First-principles data

compound & space group & system & theory & result \\
\hline
orthorhombic CsLiAg2Br4 & I222 & - & GGA-PBEsol & hole mass (harmonic mean over directions) 0.726 m_e; highest zone-centre vibration of the computed cell 297.2 cm⁻¹ \\
tetragonal GaAl2As3 & I-4m2 & +2.4% isotropic strain within the (110) plane & GFN1-xTB (tight binding) & volume 23 Å³/atom \\